1. freestanding (011)-oriented ZrO2 thin film 5 cation layers thick, cut from the ferroelectric orthorhombic Pca2_1 phase, polar axis: c, adsorbates: none: HSE06 on r2SCAN+rVV10 geometries (remark: not checked against measurements) total energy of the corresponding bulk phase relative to the bulk m-phase (P21/c) 62.7 meV per cation
2. freestanding HfO2 membrane with (101) faces and 2 cation layers, derived from the tetragonal P42/nmc polymorph, orientation given for a 3.6 × 3.6 × 5.2 Å bulk cell, uncapped film at its equilibrium in-plane lattice constants, areas referred to the as-cut film: LDA on r2SCAN+rVV10 geometries (remark: not checked against measurements) total energy of the corresponding bulk phase relative to the bulk m-phase (P21/c) 114.6 meV per cation